DFT results

- InAl4N2P3 [R3m]: LDA Voigt–Reuss–Hill shear modulus 48.82 GPa, Young's modulus E in the Hill approximation 127.0 GPa, elastic constant C11 172.4 GPa, elastic constant C12 73.82 GPa, elastic constant C13 58.98 GPa, elastic constant C33 230.4 GPa
- TiPdGe [F-43m]: PET-OMat-S (machine-learned potential) Voigt–Reuss–Hill shear modulus 55.47 GPa, Young's modulus E in the Hill approximation 146.3 GPa, elastic constant C11 181.3 GPa, elastic constant C12 111.7 GPa, elastic constant C44 75.84 GPa, ν (Hill average) 0.319
- Sc4PAsBi2 [P2/m]: PET-OMat-S (machine-learned potential) Voigt–Reuss–Hill shear modulus 29.49 GPa, Young's modulus E in the Hill approximation 77.70 GPa, frequency of the highest optical mode at Γ in the computed cell 289.5 cm^-1, ν (Hill average) 0.318, v_L (polycrystal) 4.187 km s⁻¹, S-wave velocity of the polycrystalline material 2.164 km s⁻¹
- Cs2Ag2TiS4 (cesium silver titanium sulfide) [C222]: PET-MAD-S 1.6 (machine-learned potential) Voigt–Reuss–Hill shear modulus 14.63 GPa, Young's modulus E in the Hill approximation 36.70 GPa, ν (Hill average) 0.254, v_L (polycrystal) 3.213 km s⁻¹, S-wave velocity of the polycrystalline material 1.844 km s⁻¹, Debye temperature from elastic constants 200.3 K
- H2InI5 [P1]: MACE-MPA-0+D3(BJ) (machine-learned potential) Voigt–Reuss–Hill shear modulus 4.65 GPa, Young's modulus E in the Hill approximation 10.97 GPa, ν (Hill average) 0.179
- SrMgRh2N2 [P4/mmm]: PET-OMAD-S (machine-learned potential) Voigt–Reuss–Hill shear modulus 47.14 GPa, Young's modulus E in the Hill approximation 124.0 GPa, elastic constant C11 155.7 GPa, elastic constant C12 28.35 GPa, elastic constant C13 54.59 GPa, elastic constant C33 616.4 GPa
- Zr6CN5 [P-31m]: PET-MAD-S 1.6 (machine-learned potential) Voigt–Reuss–Hill shear modulus 157.2 GPa, Young's modulus E in the Hill approximation 386.6 GPa, elastic constant C11 462.5 GPa, elastic constant C12 115.1 GPa, elastic constant C13 117.8 GPa, elastic constant C33 517.5 GPa
- Ge3Si11 [R3m]: PET-OMAD-S (machine-learned potential) Voigt–Reuss–Hill shear modulus 48.21 GPa, Young's modulus E in the Hill approximation 121.2 GPa, elastic constant C11 155.4 GPa, elastic constant C12 51.77 GPa, elastic constant C13 42.61 GPa, elastic constant C33 163.8 GPa
- BaSe3 [Cmcm]: PET-OMAD-S (machine-learned potential) Voigt–Reuss–Hill shear modulus 7.98 GPa, Young's modulus E in the Hill approximation 21.14 GPa, ν (Hill average) 0.324, v_L (polycrystal) 2.531 km s⁻¹, S-wave velocity of the polycrystalline material 1.292 km s⁻¹, Debye temperature from elastic constants 135.1 K
- Rb2CdZnAs2 [P-6m2]: PET-MAD-S 1.6+D3(BJ) (machine-learned potential) Voigt–Reuss–Hill shear modulus 20.77 GPa, Young's modulus E in the Hill approximation 51.07 GPa, elastic constant C11 91.50 GPa, elastic constant C12 28.43 GPa, elastic constant C13 17.33 GPa, elastic constant C33 27.50 GPa
- LiHfIrGe (lithium hafnium iridium germanide) [F-43m]: PET-MAD-S 1.6+D3(BJ) (machine-learned potential) Voigt–Reuss–Hill shear modulus 57.59 GPa, Young's modulus E in the Hill approximation 154.2 GPa, elastic constant C11 198.8 GPa, elastic constant C12 139.6 GPa, elastic constant C44 89.73 GPa, ν (Hill average) 0.339
- KNaIn2I2Br2 [P2/m]: PET-OMAD-S (machine-learned potential) Voigt–Reuss–Hill shear modulus 6.96 GPa, Young's modulus E in the Hill approximation 18.34 GPa, frequency of the highest optical mode at Γ in the computed cell 146.2 cm^-1, ν (Hill average) 0.317, v_L (polycrystal) 2.527 km s⁻¹, S-wave velocity of the polycrystalline material 1.309 km s⁻¹